With r2SCAN+rVV10, we obtain for a gain peak (mostly the C-O stretch of CO bonded to Ru; the lower in wavenumber of 2 such) in the infrared difference spectrum (after less before, reacting groups only, field normal to the surface, 20 cm-1 line width) of the step Ru(chd)(CO)3 → Ru(chd)(CO)2* + CO (chd = 1,3-cyclohexadiene) on α-cristobalite SiO$_{2}$(101) slab bearing 4.9 single silanols (≡Si-OH) per square nanometer of surface (computational cell 1.6 nm² in area) (remark: such values missed their lab check in r2SCAN+rVV10; the product may have lower forms) a harmonic wavenumber of 1928 cm-1.